Formula; System; Method; Remark; Mean O-Rh ICOHP for added O bonded to 3 Rh [eV]; ICOBI_avg (O–Rh) for added O with 3 O–Rh bonds
Rh(111) slab, initially bare, with O surface coverage of 12.1 atoms per square nanometre; periodic surface cell, 0.75 nm² in area; r²SCAN+rVV10; "a rebuilt layer, which a real surface needn't reach; from a provisional projection; r2SCAN+rVV10's magnetism here may be an artefact"; -3.37; 0.47